Simulation summary

| Crystal | Symmetry | System | Functional | Remark | Result |
|---|---|---|---|---|---|
| N_O defect in a-In-Ga-Zn-O with a cation ratio of In:Ga:Zn = 3:2:1 | - | O site originally coordinated by two Ga at 1.85 and 1.97 Å and two In at 2.25 and 2.63 Å | HSE06 (relaxed in HSE06) | a learned potential made the glass; not checked against measurements, and a related check on crystals missed; one site in one model; includes a lasting rearrangement of the glass | reaction energy E_r for occupying the vacant O site from ½N2 (charge state going from 0 to -1, electron chemical potential at the CBM, negative if downhill) -0.42 eV; reaction energy E_r for occupying the vacant O site from ½N2 (charge state going from +2 to -1, electron chemical potential at the CBM, negative if downhill) -0.30 eV |
| fluorinated α-Al2O3(0001), with 15.3 bridging F per nm² | - | band of the antisymmetric Al-F stretch of F bonded to two Al (mixed with the skeletal bend at Al bonded to three F and three O; the higher in wavenumber of 2 such; one mode per cell), slab model with a cell area of 1.4 nm² | rev-vdW-DF2 | - | mean internuclear distance r of the bonds taking part in the stretch 1.820 Å |
| gas-phase reaction Al(N(CH3)2)2(EtCp) → Al(cyclo[C(CHCH3)CHCHCHCH])(N(CH3)2) + HN(CH3)2 | - | - | rev-vdW-DF2//PBE0-D3(BJ) | the same calculation in ωB97M-V missed its lab check on main-group barriers; the saddle lies below the separated products | activation enthalpy of an individual reaction step at 298 K 122.9 kJ mol⁻¹ |
| copper (Cu) | Fm-3m, No. 225 | Mn on Cu's site at the extrinsic stacking fault on (111) | DFT-r2SCAN | this method missed its lab check | Δγ per 1% of sites (dilute random solution estimate) -1.2 mJ/m² |
| t-zirconium(IV) oxide | - | tungsten at an interstitial site | r²SCAN with HSE06 band edges | a lower state may be missing; such peaks were too low in GaN | photoluminescence peak energy for radiative recombination of a conduction-band electron with the defect in charge state +3 2.14 eV |
| CO2 adsorbed on a bare Cu2O(111) slab | - | adsorbed without dissociation, 0.81/nm² | rev-vdW-DF2//r²SCAN+rVV10 | distant slab atoms move, so it may depend on the cell's size; the surface is metastable, as it has a lower form | E_slab+ads − E_slab − E_ads,free -0.25 eV |
| N at the coincidence interface of Mo(110) with N-terminated TiN(111) | - | minimum-energy interstitial site, 1 solute atom/0.98 nm², supercell matching 14:13 surface cells, rotation θ = 0.8°, ε(TiN) = 0.2%, -2.7% | DFT-r2SCAN | not checked against measurements; an idealized interface, with no sites tried inside the TiN | E_seg vs. interstitial solute in bulk Mo (E_seg < 0: segregation favored) -1.87 eV |
| β-Si3N4(0001) with 6.0 NH2 and 6.0 NH per nm² | - | reaction N-H* + SiH3(NSi2H6) → N-SiH3* + disilazane (first ligand exchange), 1.50 nm² cell | transition-state theory on ωB97M-V//r²SCAN+rVV10 | r2SCAN+rVV10 missed its lab check on barriers; a higher saddle may lie on the way; a lower path may exist | log10 of the rate in s⁻¹ per unoccupied site for gas-phase reactant at 1 Torr crossing the barrier at 100 °C -8.5; log10 of the rate in s⁻¹ per unoccupied site for gas-phase reactant at 1 Torr crossing the barrier at 200 °C -6.9; log10 of the rate in s⁻¹ per unoccupied site for gas-phase reactant at 1 Torr crossing the barrier at 300 °C -5.8; log10 of the rate in s⁻¹ per unoccupied site for gas-phase reactant at 1 Torr crossing the barrier at 400 °C -5.0; log10 of the rate constant in s⁻¹ from the adsorbed state at 100 °C -3.1; log10 of the rate constant in s⁻¹ from the adsorbed state at 200 °C -0.1 |
| clean Ru(0001) surface | - | surface Ru atom (bonded to 9 Ru, and to 2 C and Ru of the adsorbate; 0.2 Å above the adsorbate-free surface's top heavy atom; one of 3 alike) beside intact adsorbed tricarbonyl(2,3-dimethylbutadiene)ruthenium, coverage 0.99 × 10¹⁴ cm⁻² | PBEsol ΔSCF on r²SCAN+rVV10 geometries | its lab check passed, but had no case like this; at best metastable, as a reacted form is lower | BE(Ru 3d5/2) relative to the Fermi edge with single-line experimental calibration 279.73 eV; Ru 3d5/2 BE shift from the substrate signal -0.26 eV |
| an adlayer of NH2 on Sc/Si-terminated ScSi(010) (axes c < a < b) | - | 1.16 nm² cell | optB88-vdW//rev-vdW-DF2 | not checked against measurements; the surface itself rearranges | average formation energy per adsorbate at a coverage of 8.6 nm⁻², relative to gas-phase NH3 and H2 -1.11 eV; average formation energy per adsorbate at a coverage of 10.3 nm⁻², relative to gas-phase NH3 and H2 -0.99 eV |
| parallel bilayer of ZrS2 on H-MoTe2 in AbA BcA stacking | - | stacking written from the bottom layer up, anion sites capitalized, lattice mismatch fully accommodated by strain | HSE06 on r²SCAN+rVV10 geometries | not checked against measurements | calculated band-gap energy 0.17 eV |
| sublimation of solid Ta2Br10 to gaseous Ta2Br10 | - | molecular crystal, space group C2/m, Z = 3 in the primitive cell | r²SCAN+rVV10//rev-vdW-DF2 | the same calculation in rev-vdW-DF2 missed its lab check on differences between like compounds | energy of sublimation in the static-lattice approximation 144.5 kJ mol⁻¹; heat of sublimation at 298 K 139.5 kJ mol⁻¹ |
| electron-induced breakup of a free In(SH) molecule into atomic indium, the SH⁺ cation and 2 outgoing electrons | - | - | PBE0-D3(BJ)//ωB97X-D3(BJ) | not checked against measurements | thermochemical onset at 0 K 13.55 eV |
| clean Mo(110) surface | - | MoO2Cl2 adsorbed on a full inhibitor layer of aniline (bound by aniline → C6H6N* + ½ H2; 2.6 per nm²), less one molecule per cell,, 1.54 nm² periodic slab model | transition-state theory on rev-vdW-DF2//r²SCAN+rVV10 | not checked against measurements; with estimated vibrations | activation energy for molecular desorption from the Arrhenius equation at 400 °C 4.99 eV; log10 k_des (k_des in s⁻¹) for desorption of the intact molecule at 250 °C -29.9; log10 k_des (k_des in s⁻¹) for desorption of the intact molecule at 400 °C -19.2; log10 k_des (k_des in s⁻¹) for desorption of the intact molecule at 550 °C -12.4 |
| reaction Ti(N(CH3)2)2Cl* + AlH3Cl* → TiH(N(CH3)2)2Cl* + AlH2Cl* on Al-terminated γ-TiAl(110) | - | - | optB88-vdW//rev-vdW-DF2 | this method puts whole depositions too far uphill; a bond is so stretched that an adsorbate may be little more than its pieces | reaction energy with each species adsorbed separately -0.17 eV |
| EtCOOH adsorbed on hydroxylated monoclinic HfO2(-111), with 2.3 terminal OH and 2.3 bridging OH per nm² | - | adsorbed without dissociation, 0.76/nm² | r²SCAN+rVV10 | at best metastable, as a reacted form is lower in r2SCAN+rVV10 | net Bader charge of the adsorbate -0.03 e; vacuum-level change caused by the adsorbate -0.39 eV |